DFT results

We ran r²SCAN+rVV10 on the band of the bend of OH bonded to two Al and Hf (the 3rd highest in wavenumber of 3 such; 2 modes per cell) at the reacting site after the step O-H* + Hf(OMe)4 → O-Hf(OMe)3* + MeOH on hydroxylated α-Al2O3(0001), with 15.3 bridging OH per nm² (1.4 nm² cell) (remark: such values missed their lab check in r2SCAN+rVV10; the product may have lower forms; less sure, as it couples to atoms that were held) and found that its ν̃_harm of the band's lowest-wavenumber component is 816 cm⁻¹, its maximum harmonic wavenumber among the band's modes is 837 cm⁻¹, its harmonic vibrational wavenumber for light polarised along the surface normal is 832 cm⁻¹ and its harmonic wavenumber for an electric field parallel to the surface is 823 cm⁻¹.
When the band of the antisymmetric deformation of CH3 bonded to Si (4 modes per cell) at the reacting site after the step O-H* + SiMe2(NMe2)2 → O-SiMe2(NMe2)* + HNMe2 on α-cristobalite SiO2(101) with 4.9 single silanols per nm² (1.6 nm² cell) is calculated with r²SCAN+rVV10 (remark: such values missed their lab check in r2SCAN+rVV10; the product may have lower forms), the ν̃_harm of the band's lowest-wavenumber component is 1437 cm⁻¹ and the maximum harmonic wavenumber among the band's modes is 1449 cm⁻¹.
We ran r²SCAN+rVV10 on the band of the rock of CH2 bonded to C and N (mixed with the rock of CH3 bonded to C; the lower in wavenumber of 2 such; 3 modes per cell) at the reacting site after the step O-H* + Hf(NEtMe)4 → O-Hf(NEtMe)3* + HNEtMe on Si(100)-(2×1), with one OH and one H on each dimer, and every OH on the same side of the row (1.2 nm² cell) (remark: the product may have lower forms) and found that its ν̃_harm of the band's lowest-wavenumber component is 795 cm⁻¹ and its maximum harmonic wavenumber among the band's modes is 812 cm⁻¹.
We ran r²SCAN+rVV10 on the band of the umbrella of CH3 bonded to Si (2 modes per cell) at the reacting site after the step N-H* + SiMe3Cl → N-SiMe2Cl* + CH4 on β-Si₃N₄(0001) with 6.0 NH₂/nm² and 6.0 NH/nm² (1.5 nm² surface cell) (remark: such values missed their lab check in r2SCAN+rVV10; the product may have lower forms) and found that its ν̃_harm of the band's lowest-wavenumber component is 1261 cm⁻¹, its maximum harmonic wavenumber among the band's modes is 1267 cm⁻¹, its harmonic vibrational wavenumber for light polarised along the surface normal is 1267 cm⁻¹ and its harmonic wavenumber for an electric field parallel to the surface is 1262 cm⁻¹.